Simulation summary

[HSE06 on r2SCAN geometries] amorphous multicomponent oxide with In, Ga and Zn cations in a mole ratio of 2:1:3, O atom (bonded to 2 In and 2 Zn; to 1 In and 2 Zn without the defect; 2.90 Å from the defect) at interstitial H (charge -1; as H on metal; nearest metals Zn at 1.7 Å, In at 1.9 Å, Zn at 2.9 Å, Zn at 3.4 Å and Ga at 3.5 Å) (remark: such values missed their lab check; a learned potential made the glass; usually not the lowest form at this charge; includes a lasting rearrangement of the glass): ¹⁷O quadrupole coupling C_Q (eQV_zz/h) = 1.77 MHz
[r2SCAN meta-GGA] amorphous multicomponent oxide with In, Ga and Zn cations in a mole ratio of 5:1:3, O atom (bonded to 2 In and 1 Ga; 3.08 Å from the defect) at an O vacancy holding one H (charge +1; as H on metal; the missing O was bonded to 2 In and 2 Zn; nearest metals Zn at 1.9 Å, Zn at 2.0 Å, In at 2.2 Å, In at 2.4 Å and Ga at 3.3 Å) (remark: such values missed their lab check; a learned potential made the glass): ¹⁷O quadrupole coupling C_Q (eQV_zz/h) = 3.13 MHz, quadrupolar asymmetry parameter ηQ = 0.08